Simulation summary

Compound	Space group	Theory	Result
SnGa<sub>2</sub>Ag<sub>2</sub>	P4/mbm, No. 127	r2SCAN meta-GGA	formation enthalpy 0.15 eV per atom
Au<sub>2</sub>Ag<sub>6</sub>Sb	Immm, No. 71	r2SCAN meta-GGA	Im ε<sub>inter</sub> at ħω = 3 eV 6.4; Im ε<sub>inter</sub> at ħω = 5 eV 4.4
C8H14N4NiO8	C2/c	r2SCAN+rVV10	electron effective mass along b 4.9 m₀; m<sub>e</sub>* along c 5.8 m₀; m<sub>e</sub>* (⊥ bc) 10 m₀
wurtzite magnesium sulphide	-	r2SCAN shifted to the HSE06 gap	direct optical absorption onset E<sub>onset</sub> at 1 μm⁻¹ 4.62 eV; calculated E<sub>onset</sub> − E<sub>g</sub> 0.09 eV; direct optical absorption onset E<sub>onset</sub> at 10 μm⁻¹ 5.61 eV; α<sub>direct</sub> at λ = 589 nm 0.00 per μm; maximum theoretical PV efficiency for a 0.5-micrometer-thick absorber (direct absorption only) 0.0 %